First-principles data

1. Mo2SSe3 in P3m1, I substituting for Se (site 1 of 3), 1 in 12: DFT (PBE) (remark: doubtful: it includes the strain energy of another functional's geometry) substitution energy 1.75 eV
2. InGaAl2N4 in P3m1, (11-20) surface, 6.5 Å film: DFT (PBE) ionization energy 5.57 eV
3. ordered In0.5Al0.5As0.5P0.5 in Cm, no. 8: PBEsol+D3(BJ) hole mass (harmonic mean over directions) 0.220 m_e
4. GaAl5P6 in P3m1: HSE03 calculated widest gap near the Fermi level 2.265 eV, calculated gap between filled and empty levels 2.265 eV
5. Bi2O2Se (101) surface in I4/mmm, no. 139, 7.4 Å thick layer: DFT (PBE) ionization energy 4.66 eV; vs experimental value: Bi2O2Se (I4/mmm): ionisation energy 5.1 eV (n-type, valence band level)
6. IrCoSi2 in P21: DFT (PBEsol) calculated gap between filled and empty levels 0.000 eV
7. ordered Ta0.5Nb0.5N in Pmma, no. 51: DFT (LDA) density of states within about 0.4 eV of the Fermi level 0.185 states/eV per atom
8. PbSb2O6-type SrSb2O6 in P-31m: HSE06@PBE calculated smallest direct gap 4.878 eV
9. breithauptite (NiSb) in P63/mmc, no. 194, (11-20) face, 7.8 Å thick layer: DFT (LDA) density of states within about 0.4 eV of the Fermi level 0.632 states/eV per atom
10. BCNb2Sc2 in Cm, no. 8: DFT (PBE) density of states within about 0.4 eV of the Fermi level 0.641 states/eV per atom
11. ordered Ge0.8Si0.2 (100) surface in C2/m, no. 12, 11.6 Å slab, dangling bonds saturated with H: DFT (PBE) electron affinity 3.77 eV
12. Ba2AlSb, (010) film, about 10 Å thick (on the ordered crystal's own axes): DFT (PBEsol) density of states within about 0.2 eV of the Fermi level 0.926 states/eV per atom